According to harmonic transition-state theory on r2SCAN+rVV10//rev-vdW-DF2, AlH(CH3)F* dissociation to AlH(CH3)* + F* on the RhAl(110) surface exposing both Al and Rh (remark: the same calculation in rev-vdW-DF2 missed its lab check on barriers; the saddle has no imaginary mode on a rigid slab) has a log10 of the forward rate constant in s⁻¹ at 200 °C of 2.6, a log10 of the forward rate constant in s⁻¹ at 300 °C of 4.5, a log10 of the forward rate constant in s⁻¹ at 400 °C of 5.8 and a common logarithm of the reaction probability per molecule striking the surface from the gas at 300 °C of 0.0.

According to harmonic transition-state theory on r2SCAN+rVV10//rev-vdW-DF2, the elementary step SiH3OC(CH3)(CHC(CH3)(O))(ads) → acac(ads) + SiH3(ads) on the Rh(111) surface (acac: acetylacetonate) (remark: the same calculation in rev-vdW-DF2 missed its lab check on barriers; a lower, chelated state may have been missed; the barrier may be far too high, as the path may not begin at the reactant's lowest pose; it probably has a faster way to split; no saddle was found on the path; the slab's lower magnetic state isn't used; a reactant or product has no intact minimum; further bonds break past the saddle) has a log10 of the forward rate constant in s⁻¹ at 200 °C of 1.4, a log10 of the forward rate constant in s⁻¹ at 300 °C of 3.8 and a log10 of the forward rate constant in s⁻¹ at 400 °C of 5.4.

According to harmonic transition-state theory on r2SCAN+rVV10//rev-vdW-DF2, the reaction Al(CH3CH(CH2)CH3)Cl2* → Al(CH3CH(CH2)CH3)Cl* + Cl* on Al/Ni-terminated NiAl(110) (remark: the same calculation in rev-vdW-DF2 missed its lab check on barriers) has a log10 of the forward rate constant in s⁻¹ at 200 °C of 8.6, a log10 of the forward rate constant in s⁻¹ at 300 °C of 9.4, a log10 of the forward rate constant in s⁻¹ at 400 °C of 9.9, a log10 of the backward rate constant in site⁻¹ s⁻¹ at 300 °C and unit coverages of 11.0 and a common logarithm of the reaction probability per molecule striking the surface from the gas at 300 °C of 0.0.

According to harmonic transition-state theory on RPBE//rev-vdW-DF2, Al(CH3)3* + RuCl2(CO)3* -> Al(CH3)3Cl* + RuCl(CO)3* on Al-terminated RuAl (100) (remark: no saddle, as the path falls straight to the products) has a log10 of the forward rate constant in site⁻¹ s⁻¹ at 200 °C and unit coverages of 9.6, a log10 of the forward rate constant in site⁻¹ s⁻¹ at 300 °C and unit coverages of 10.0 and a log10 of the forward rate constant in site⁻¹ s⁻¹ at 400 °C and unit coverages of 10.4.

At the harmonic transition-state theory on RPBE//rev-vdW-DF2 level, the reaction CCHCHCCC* → CCHCHCC* + C* on Ru(10-11) shows a log10 of the forward rate constant in s⁻¹ at 200 °C of 0.5, a log10 of the forward rate constant in s⁻¹ at 300 °C of 2.7, a log10 of the forward rate constant in s⁻¹ at 400 °C of 4.2 and a log10 of the backward rate constant in site⁻¹ s⁻¹ at 300 °C and unit coverages of -1.1.

According to harmonic transition-state theory on rev-vdW-DF2, the reaction CoCl* → Co* + Cl* on Si-terminated CoSi2(111) precovered with 16.1 Si per nm² (1.12 nm² cell) (remark: this method missed its lab check on clean surfaces' barriers) has a log10 of the forward rate constant in s⁻¹ at 200 °C of 9.0, a log10 of the forward rate constant in s⁻¹ at 300 °C of 9.6, a log10 of the forward rate constant in s⁻¹ at 400 °C of 10.1 and a log10 of the backward rate constant in site⁻¹ s⁻¹ at 300 °C and unit coverages of 9.7.

At the harmonic transition-state theory on rev-vdW-DF2 level, the reaction MoO(NH)(OH)Cl2* → Mo(NH)(OH)Cl2* + O* on Mo/N-terminated β-Mo2N(001) (remark: this method missed its lab check on barriers) shows a log10 of the forward rate constant in s⁻¹ at 200 °C of -1.2, a log10 of the forward rate constant in s⁻¹ at 300 °C of 1.3 and a log10 of the forward rate constant in s⁻¹ at 400 °C of 3.1.

According to harmonic transition-state theory on r2SCAN+rVV10//rev-vdW-DF2, MoCl5* → MoCl4* + Cl* on Mo(110) already carrying 10.7 × 10¹⁴ NH/cm² (1.12 nm² cell) (remark: the same calculation in rev-vdW-DF2 missed its lab check on clean surfaces' barriers; the layer rearranges into a higher form than its reference, and a lower one may exist; an adsorbed state may be short-lived; the barrier may be too high, as the path starts above the reactants' lowest state; may be too fast, as any rise to the separated fragments isn't counted) has a log10 of the forward rate constant in s⁻¹ at 200 °C of -3.5, a log10 of the forward rate constant in s⁻¹ at 300 °C of -0.8 and a log10 of the forward rate constant in s⁻¹ at 400 °C of 1.1.

At the harmonic transition-state theory on optB88-vdW//rev-vdW-DF2 level, the decomposition of adsorbed CH2NH to adsorbed CHNH and adsorbed H on the silicon-terminated (10-11) face of hexagonal MoSi2 (remark: the same calculation in rev-vdW-DF2 missed its lab check on barriers) shows a log10 of the forward rate constant in s⁻¹ at 200 °C of 2.8, a log10 of the forward rate constant in s⁻¹ at 300 °C of 4.6, a log10 of the forward rate constant in s⁻¹ at 400 °C of 5.9, a log10 of the backward rate constant in site⁻¹ s⁻¹ at 300 °C and unit coverages of 3.0 and a common logarithm of the reaction probability per molecule striking the surface from the gas at 300 °C of 0.0.

According to harmonic transition-state theory on r2SCAN+rVV10//rev-vdW-DF2, the reaction O3* → O2* + O* on Pt(111) (remark: the same calculation in rev-vdW-DF2 missed its lab check on barriers; it probably has a faster way to split) has a log10 of the forward rate constant in s⁻¹ at 200 °C of 11.8, a log10 of the forward rate constant in s⁻¹ at 300 °C of 11.9, a log10 of the forward rate constant in s⁻¹ at 400 °C of 12.0, a log10 of the backward rate constant in site⁻¹ s⁻¹ at 300 °C and unit coverages of -4.5 and a common logarithm of the reaction probability per molecule striking the surface from the gas at 300 °C of 0.0.

According to harmonic transition-state theory on r2SCAN+rVV10//rev-vdW-DF2, SiF3I* dissociation into SiF3* and I* on the Si-terminated C49-TiSi2(021) surface (a < c < b) (remark: the same calculation in rev-vdW-DF2 missed its lab check on barriers) has a log10 of the forward rate constant in s⁻¹ at 200 °C of 9.0, a log10 of the forward rate constant in s⁻¹ at 300 °C of 9.6, a log10 of the forward rate constant in s⁻¹ at 400 °C of 10.0, a log10 of the backward rate constant in site⁻¹ s⁻¹ at 300 °C and unit coverages of -3.9 and a common logarithm of the reaction probability per molecule striking the surface from the gas at 300 °C of -4.1.

At the harmonic transition-state theory on rev-vdW-DF2 level, dissociation of adsorbed SiH2Cl2 into SiH2Cl* and Cl* on Si-terminated NbSi2(10-12) (remark: this method missed its lab check on barriers) shows a log10 of the forward rate constant in s⁻¹ at 200 °C of 10.3, a log10 of the forward rate constant in s⁻¹ at 300 °C of 10.7, a log10 of the forward rate constant in s⁻¹ at 400 °C of 10.9, a log10 of the backward rate constant in site⁻¹ s⁻¹ at 300 °C and unit coverages of 4.8 and a common logarithm of the reaction probability per molecule striking the surface from the gas at 300 °C of 0.0.

At the harmonic transition-state theory on r2SCAN+rVV10//rev-vdW-DF2 level, the surface reaction CHCHCHCCH_ads → CHCHCCH_ads + CH_ads at the Al-terminated (001) surface of θ-CuAl2 (remark: the same calculation in rev-vdW-DF2 missed its lab check on barriers) shows a log10 of the forward rate constant in s⁻¹ at 200 °C of -0.8, a log10 of the forward rate constant in s⁻¹ at 300 °C of 1.6, a log10 of the forward rate constant in s⁻¹ at 400 °C of 3.3 and a log10 of the backward rate constant in site⁻¹ s⁻¹ at 300 °C and unit coverages of 2.2.

According to harmonic transition-state theory on rev-vdW-DF2, the reaction (CH3)3CNH2* → CH3C(CH3)CH3* + NH2* on N/Ti-terminated TiN(100) (remark: this method missed its lab check on barriers) has a log10 of the forward rate constant in s⁻¹ at 200 °C of -3.0, a log10 of the forward rate constant in s⁻¹ at 300 °C of 0.1, a log10 of the forward rate constant in s⁻¹ at 400 °C of 2.3, a log10 of the backward rate constant in site⁻¹ s⁻¹ at 300 °C and unit coverages of 2.1 and a common logarithm of the reaction probability per molecule striking the surface from the gas at 300 °C of -8.3.

At the harmonic transition-state theory on RPBE//rev-vdW-DF2 level, the reaction Hf(N(CH3)2)2* → Hf(CH3NCH2)(N(CH3)2)* + H* on Si-terminated HfSi(210) (axes b < c < a) (remark: the barrier may be too low, as DFT didn't follow the whole path) shows a log10 of the forward rate constant in s⁻¹ at 200 °C of 6.1, a log10 of the forward rate constant in s⁻¹ at 300 °C of 7.3, a log10 of the forward rate constant in s⁻¹ at 400 °C of 8.1 and a log10 of the backward rate constant in site⁻¹ s⁻¹ at 300 °C and unit coverages of 7.8.

At the harmonic transition-state theory on r2SCAN+rVV10//rev-vdW-DF2 level, the reaction NH2* + O* → NH* + OH* on Ru/Si-terminated CsCl-type RuSi(110) (remark: the same calculation in rev-vdW-DF2 missed its lab check on barriers; a lower minimum lies just before the saddle) shows a log10 of the forward rate constant in site⁻¹ s⁻¹ at 200 °C and unit coverages of 7.2, a log10 of the forward rate constant in site⁻¹ s⁻¹ at 300 °C and unit coverages of 8.2 and a log10 of the forward rate constant in site⁻¹ s⁻¹ at 400 °C and unit coverages of 8.9.

According to harmonic transition-state theory on RPBE//rev-vdW-DF2, decomposition of adsorbed Al(CH2CHCH2)(CH3)2 to adsorbed Al(CH2CHCH2)(CH3) and adsorbed CH3 on Al/Ir-terminated IrAl(110) (remark: close to its periodic image, so may depend on the cell's size) has a log10 of the forward rate constant in s⁻¹ at 200 °C of 9.3, a log10 of the forward rate constant in s⁻¹ at 300 °C of 10.0, a log10 of the forward rate constant in s⁻¹ at 400 °C of 10.5, a log10 of the backward rate constant in site⁻¹ s⁻¹ at 300 °C and unit coverages of 6.3 and a common logarithm of the reaction probability per molecule striking the surface from the gas at 300 °C of 0.0.

At the harmonic transition-state theory on r2SCAN+rVV10//rev-vdW-DF2 level, the reaction Al(CH3CH(CH2)CH3)3* → Al(CH3CH(CH2)CH3)2* + CH3CH(CH2)CH3* on Al-terminated γ-TiAl(110) (remark: the same calculation in rev-vdW-DF2 missed its lab check on barriers; the slab's lower magnetic state isn't used) shows a log10 of the forward rate constant in s⁻¹ at 200 °C of 11.9, a log10 of the forward rate constant in s⁻¹ at 300 °C of 12.1, a log10 of the forward rate constant in s⁻¹ at 400 °C of 12.2, a log10 of the backward rate constant in site⁻¹ s⁻¹ at 300 °C and unit coverages of 8.1 and a common logarithm of the reaction probability per molecule striking the surface from the gas at 300 °C of 0.0.

At the harmonic transition-state theory on optB88-vdW//rev-vdW-DF2 level, the reaction CH2CH* + O* → C2H2* + OH* on Ir(111) (remark: the same calculation in rev-vdW-DF2 missed its lab check on barriers) shows a log10 of the forward rate constant in site⁻¹ s⁻¹ at 200 °C and unit coverages of 1.1, a log10 of the forward rate constant in site⁻¹ s⁻¹ at 300 °C and unit coverages of 3.3, a log10 of the forward rate constant in site⁻¹ s⁻¹ at 400 °C and unit coverages of 4.8 and a log10 of the backward rate constant in site⁻¹ s⁻¹ at 300 °C and unit coverages of 2.7.

According to harmonic transition-state theory on r2SCAN+rVV10//rev-vdW-DF2, dissociation of adsorbed SiH2Cl2 into SiH2Cl* and Cl* on Si-terminated TaSi2(10-12) (remark: the same calculation in rev-vdW-DF2 missed its lab check on barriers) has a log10 of the forward rate constant in s⁻¹ at 200 °C of 10.1, a log10 of the forward rate constant in s⁻¹ at 300 °C of 10.6, a log10 of the forward rate constant in s⁻¹ at 400 °C of 10.9, a log10 of the backward rate constant in site⁻¹ s⁻¹ at 300 °C and unit coverages of 4.3 and a common logarithm of the reaction probability per molecule striking the surface from the gas at 300 °C of 0.0.

According to harmonic transition-state theory on r2SCAN+rVV10//rev-vdW-DF2, Hf(NH)Br2* → Hf(HBr)NBr* on Hf/N-terminated HfN(100) (remark: the same calculation in rev-vdW-DF2 missed its lab check on barriers; the program warned about an electronic state; probably too high; only an estimate, as no saddle converged) has a log10 of the forward rate constant in s⁻¹ at 200 °C of -20.4, a log10 of the forward rate constant in s⁻¹ at 300 °C of -14.3, a log10 of the forward rate constant in s⁻¹ at 400 °C of -10.1 and a log10 k_b(300 °C) in s⁻¹, backward reaction of 11.7.

At the harmonic transition-state theory on RPBE//rev-vdW-DF2 level, decomposition of adsorbed Sc(CH3)I2 to adsorbed ScI2 and adsorbed CH3 on Al/Sc-terminated Al3Sc(111) shows a log10 of the forward rate constant in s⁻¹ at 200 °C of 6.3, a log10 of the forward rate constant in s⁻¹ at 300 °C of 7.5, a log10 of the forward rate constant in s⁻¹ at 400 °C of 8.3 and a log10 of the backward rate constant in site⁻¹ s⁻¹ at 300 °C and unit coverages of 9.2.

At the harmonic transition-state theory on rev-vdW-DF2 level, the elementary step SiH2N(C(CH3)(NCH3))(CH3)* → SiH2* + Me-amd* on the silicon-terminated (111) surface of NiSi2 (Me-amd: N,N'-dimethylacetamidinate) (remark: this method missed its lab check on barriers) shows a log10 of the forward rate constant in s⁻¹ at 200 °C of 5.9, a log10 of the forward rate constant in s⁻¹ at 300 °C of 7.1, a log10 of the forward rate constant in s⁻¹ at 400 °C of 8.0 and a log10 of the backward rate constant in site⁻¹ s⁻¹ at 300 °C and unit coverages of 7.7.

According to harmonic transition-state theory on optB88-vdW//rev-vdW-DF2, the bond scission of adsorbed Al(C2H5)2 that gives Al(C2H5)* and C2H5* on the Al-terminated (110) surface of Al3Ti (remark: the same calculation in rev-vdW-DF2 missed its lab check on barriers; no saddle, as the path falls straight to the products) has a log10 of the forward rate constant in s⁻¹ at 200 °C of 11.9, a log10 of the forward rate constant in s⁻¹ at 300 °C of 11.9, a log10 of the forward rate constant in s⁻¹ at 400 °C of 11.9 and a log10 of the backward rate constant in site⁻¹ s⁻¹ at 300 °C and unit coverages of 11.8.